Computed values

YCu2Ge2 [No. 139], (100) facet, 6.0 Å thin film by PBEsol → mean nearest-neighbour distance 2.506 Å, height difference between the highest and lowest nuclei in the film 4.456 Å, minimum atomic pair distance r_min 2.356 Å
NiCrO4 [C2/m], sheet, 1 layer by PBE+D3(BJ) → mean nearest-neighbour distance 1.899 Å, z_max − z_min of the atomic positions 1.908 Å, length of lattice vector a 2.854 Å, b 4.938 Å
ordered NaCl0.6Br0.4 [No. 12], (100) facet, 13.6 Å thin film by PBEsol → mean nearest-neighbour distance 2.775 Å, height difference between the highest and lowest nuclei in the film 13.02 Å, minimum atomic pair distance r_min 2.665 Å
GeSb2Se2Te2 [R3m], sheet, 1 layer by rev-vdW-DF2 → mean nearest-neighbour distance 2.893 Å, z_max − z_min of the atomic positions 10.62 Å, length of lattice vector a 4.125 Å
Ta2NbN3 [No. 44], (010) facet, 13.5 Å thin film by PBEsol → mean nearest-neighbour distance 2.044 Å, height difference between the highest and lowest nuclei in the film 12.46 Å, minimum atomic pair distance r_min 1.970 Å
Ga2CS [No. 160], (11-20) facet, 7.0 Å thin film by PBE → mean nearest-neighbour distance 2.075 Å, height difference between the highest and lowest nuclei in the film 5.721 Å, minimum atomic pair distance r_min 1.939 Å
ordered Ta0.5Nb0.5N [No. 26], (010) facet, 5.7 Å thin film by PBE → mean nearest-neighbour distance 2.005 Å, height difference between the highest and lowest nuclei in the film 4.262 Å, minimum atomic pair distance r_min 1.980 Å
CdHgSSe [No. 160], (11-20) facet, 4.2 Å thin film by PBEsol → mean nearest-neighbour distance 2.489 Å, height difference between the highest and lowest nuclei in the film 2.694 Å, minimum atomic pair distance r_min 2.451 Å
GeSb2SeTe3 [No. 160], two-dimensional (2D) nanosheet, 1 monolayer by rev-vdW-DF2 → mean nearest-neighbour distance 2.946 Å, z_max − z_min of the atomic positions 10.86 Å, length of lattice vector a 4.182 Å
ordered W0.5Mo0.5S2 [No. 59], two-dimensional (2D) nanosheet, 3-layer slab by PBE+D3(BJ) → mean nearest-neighbour distance 2.403 Å, z_max − z_min of the atomic positions 15.29 Å, average layer-to-layer distance 6.070 Å
alpha-PbO2, (100) facet, 7.6 Å thin film by PBEsol → mean nearest-neighbour distance 2.113 Å, height difference between the highest and lowest nuclei in the film 7.290 Å, minimum atomic pair distance r_min 2.073 Å
TiRuNiAl [No. 99], (110) facet, 6.4 Å thin film by PBEsol → mean nearest-neighbour distance 2.491 Å, height difference between the highest and lowest nuclei in the film 4.397 Å, minimum atomic pair distance r_min 2.392 Å
C54 TiSi2 [No. 70], (100) facet, 6.0 Å thin film by PBEsol → mean nearest-neighbour distance 2.472 Å, height difference between the highest and lowest nuclei in the film 4.678 Å, minimum atomic pair distance r_min 2.436 Å
MgAgAs-type LuAuSn, (110) facet, 11.6 Å thin film by PBEsol → mean nearest-neighbour distance 2.815 Å, height difference between the highest and lowest nuclei in the film 9.718 Å, minimum atomic pair distance r_min 2.746 Å
ZrWSi [Ima2], (010) surface, 12.5 Å film by PBEsol → mean nearest-neighbour distance 2.566 Å, height difference between the highest and lowest nuclei in the film 11.19 Å, minimum atomic pair distance r_min 2.356 Å
HgCdSTe [No. 156], (11-20) facet, 6.5 Å thin film by PBEsol → mean nearest-neighbour distance 2.562 Å, height difference between the highest and lowest nuclei in the film 5.044 Å, minimum atomic pair distance r_min 2.458 Å
CdHgBe2S4 [No. 156], (11-20) facet, 9.3 Å thin film by PBEsol → mean nearest-neighbour distance 2.214 Å, height difference between the highest and lowest nuclei in the film 8.598 Å, minimum atomic pair distance r_min 1.993 Å
NbSe2 [No. 194], two-dimensional (2D) nanosheet, 3-layer slab by PBE+D3(BJ) → mean nearest-neighbour distance 2.592 Å, z_max − z_min of the atomic positions 15.54 Å, average layer-to-layer distance 6.077 Å
Au2Ni3Sn2 [C2/m], (001) surface, 10.0 Å film by PBE → mean nearest-neighbour distance 2.559 Å, height difference between the highest and lowest nuclei in the film 8.268 Å, minimum atomic pair distance r_min 2.516 Å
L21 Co2MnSi, (110) facet, 3.9 Å thin film by PBEsol → mean nearest-neighbour distance 2.342 Å, height difference between the highest and lowest nuclei in the film 2.302 Å, minimum atomic pair distance r_min 2.327 Å
TiO2-II, (010) facet, 8.4 Å thin film by r2SCAN → mean nearest-neighbour distance 1.843 Å, height difference between the highest and lowest nuclei in the film 7.070 Å, minimum atomic pair distance r_min 1.804 Å
Au [Im-3m], (111) surface, 8.4 Å film by PBEsol → mean nearest-neighbour distance 2.717 Å, height difference between the highest and lowest nuclei in the film 6.855 Å, minimum atomic pair distance r_min 2.693 Å
KAlF4 [No. 119], (100) facet, 18.3 Å thin film by PBE → mean nearest-neighbour distance 1.888 Å, height difference between the highest and lowest nuclei in the film 17.55 Å
Ni2In3, (0001) film, about 11 Å thick, with Si for the outermost In by PBEsol → mean nearest-neighbour distance 2.476 Å, z_max − z_min of the atomic positions 8.181 Å, shortest interatomic distance between a substituted site and the remainder of the film 2.277 Å